Formula  Case  Method  Remark  Maximum of the total ionization cross section σ_ion(E) for electron collisions [Å²]  Electron ionization (EI) cross-section peak energy [eV]
gaseous TaCl2  name: tantalum dichloride  binary-encounter-Bethe (BEB) theory on Hartree-Fock orbitals with an ωB97M-V threshold  not checked against measurements; Hartree-Fock's electronic state may differ from DFT's; a ground state's spin is unsure  11.8  65
gaseous CoBr(CO)2  name: bromodicarbonylcobalt  binary-encounter-Bethe (BEB) theory on Hartree-Fock orbitals with an ωB97M-V threshold  not checked against measurements; Hartree-Fock's electronic state may differ from DFT's  11.5  84